Computed values

According to PET-OMat-S (machine-learned potential), In₃Al₄Sb₇ (R3m, rhombohedral) has an elastic stiffness coefficient c44 of 19.93 GPa, a Poisson's ratio (Hill) of 0.285, a theoretical Vickers hardness (Hv, empirical model) of 3.354 GPa, a longitudinal sound speed in the polycrystalline material of 3.959 km/s, a transverse sound velocity vt of the polycrystalline aggregate of 2.170 km/s and a Debye temperature from elastic wave velocities of 225.0 K.